Calculated properties

monoclinic (P21/c) HfO2 with Ti on 12.5% of the cation sites, clamped to the polar phase's (111) plane at +2% biaxial strain, in its own lowest orientation, one quasi-random Hf28Ti4O64 cell by GGA-PBEsol (remark: not checked against measurements) -> theoretical band-gap energy (counting any defect levels) 3.1 eV
polar Pca2₁ phase of HfO2 with 12.5 cat.% Al and compensating vacancies on 3.12% of O sites, the Al filling adjacent cation planes perpendicular to b in turn, stress-free, Hf28Al4O62 cell by HSE (remark: not checked against measurements) -> theoretical band-gap energy (counting any defect levels) 5.7 eV
wurtzite-type ZnO, (0001) film at -1% biaxial strain by G0W0@r2SCAN on r2SCAN+rVV10 geometries (remark: the same calculation in HSE06 missed its lab check; an electronic state is unsure) -> theoretical band-gap energy 3.1 eV
Ruddlesden-Popper Sr3Ti2O7 with 1 Sr replaced by Ca per 2 formula units, stress-free, space group P1 by DD-PBE0 on r2SCAN+rVV10 geometries (remark: not checked against measurements) -> theoretical band-gap energy 3.6 eV